Calculated properties

Compound; Symmetry; System; Theory; Energy of formation [eV]
Ti2ZrHfN4; R-3m; neutral Hf-site vacancy, 32-atom cell, from the pure elements; PET-MAD-S 1.6 (machine-learned potential); 2.6